| formula | space group | case | method | result |
|---|---|---|---|---|
| scandium niobium selenide (ScNbSe₄) | P6̄m2 | - | optB88-vdW | average volume per atom 23.9 Å³ per atom |
| ordered Hf₀.₅Zr₀.₅S₂ | Cmmm | - | DFT (PBEsol) | volumetric mass density 4.912 g/cm³; mean NN distance 2.504 Å; unit-cell parameter a 8.553 Å; b lattice parameter 8.561 Å; cell length c 3.675 Å; shortest Zr nearest-neighbor distance 2.510 Å |
| yttrium scandium nitride (YSc₂N₃) | P3̄m1 | - | PET-OMAD-S (machine-learned potential) | second-order elastic constant C44 148.8 GPa |
| TaSbO₅ | Pm | +2.4% strain applied along the [010] axis | DFT (PBEsol) | average volume per atom 14.4 Å³ per atom |